Computed values

formula & space group & case & theory & result \\
\hline
tetragonal Sr$_{2}$Pt & I4/mcm & - & r²SCAN & volume 32.5 Å³/atom \\
triclinic Y$_{2}$AgBiAl$_{2}$Ti$_{2}$O$_{12}$ & P1 & (1$\bar{1}$1) surface & r²SCAN & surface energy 1.30 J/m2 \\